compound, system, theory, remark, optical permittivity along a, optical permittivity along b, optical permittivity along c
"anatase TiO2:Ga (2 Ga replacing Ti, 1 O vacancy, 16-formula-unit cell)", "lowest-energy configuration found, relaxed to zero stress, space group P2/m, parent anatase axes with a ≤ b", DFT (LDA), the same calculation in PBEsol on the r2SCAN+rVV10 structure missed its lab check; its symmetry isn't settled, 6.32, 5.96, 5.82
"SrTiO3 (perovskite, 8 f.u.) with Sc-for-Ti substitution (×1) and interstitial H (×1)", "zero-stress geometry in P1, lowest-energy atomic arrangement found, axes chosen so that a_pc ≤ b_pc ≤ c_pc", DFT (LDA), the same calculation in PBEsol on the r2SCAN+rVV10 structure missed its lab check, 5.80, 5.68, 5.84
anatase-phase TiO2 in which tellurium replaces 4 of the titanium atoms in 8 formula units, "one special quasirandom structure, stress-free, space group P1, axes of the ideal anatase cell ordered a ≤ b", DFT (LDA), the same calculation in PBEsol on the r2SCAN+rVV10 structure missed its lab check; the anatase cell is partly reconstructed; functionals give different forms of the anatase cell, 6.27, 5.91, 6.16
anatase TiO2 with 2 Y for Ti and 1 Mo for Ti in 8 formula units, "lowest arrangement found, stress-free, space group P1, the ideal anatase cell's axes a ≤ b", DFT (LDA), the same calculation in PBEsol on the r2SCAN+rVV10 structure missed its lab check; the anatase cell is partly reconstructed, 5.61, 6.01, 5.20
8-formula-unit CaTiO3 perovskite supercell with 4 Hf substituted for Ti, "SG P1, 1 SQS cell, unstressed, pc axes a ≤ b ≤ c", PBEsol on r²SCAN+rVV10 geometries, this method missed its lab check, 5.05, 5.10, 5.09
RP-structured Sr4Ti3O10, "(001) film at +1% biaxial strain, space group Fmm2, the ideal Ruddlesden-Popper cell's axes a ≤ b", DFT-PBEsol, the same calculation in PBEsol on the r2SCAN+rVV10 structure missed its lab check; its symmetry isn't settled, 5.61, 5.61, 5.50
rutile TiO2, "(001) film biaxially strained by +1%, space group P42/mnm, indexed on the ideal rutile cell with a ≤ b", DFT (LDA), the same calculation in PBEsol on the r2SCAN+rVV10 structure missed its lab check, 7.33, 7.33, 8.94
rutile TiO2 with 2 Al for Ti and 1 O vacancy in 16 formula units, "lowest arrangement found, (110) film at +1% biaxial strain, space group Cm, the ideal rutile cell's axes a ≤ b", PBEsol on r²SCAN+rVV10 geometries, this method missed its lab check; the rutile cell can't hold a distortion that may lower it; for one orientation of the dopants, 6.22, 6.22, 7.56
"anatase TiO2:La (2 La replacing Ti, 1 O vacancy, 24-formula-unit cell)", "most stable configuration found, fully relaxed cell, orthorhombic Pmm2, parent anatase axes with a ≤ b", DFT-PBEsol, the same calculation in PBEsol on the r2SCAN+rVV10 structure missed its lab check; the anatase cell is partly reconstructed, 6.49, 6.35, 6.02
anatase-phase TiO2 in which germanium replaces 1 of the titanium atoms in 8 formula units, "stress-free P-42m crystal, ideal anatase frame, a no longer than b", DFT (LDA), the same calculation in PBEsol on the r2SCAN+rVV10 structure missed its lab check, 6.46, 6.46, 6.06
SrTiO3 crystallized in a perovskite lattice, "(111) film at +3% biaxial strain, space group Cc, pseudocubic axes a ≤ b ≤ c", r²SCAN+rVV10, "not checked against measurements; from finite fields, so perhaps 2-3% low", 5.12, 5.18, 5.21
perovskite CaTiO3 with 2 Y substituting for Ti and 1 O vacancy per 8 formula units, "zero-stress geometry in P1, lowest-energy atomic arrangement found, axes chosen so that a_pc ≤ b_pc ≤ c_pc", DFT (LDA), the same calculation in PBEsol on the r2SCAN+rVV10 structure missed its lab check, 5.07, 5.11, 4.84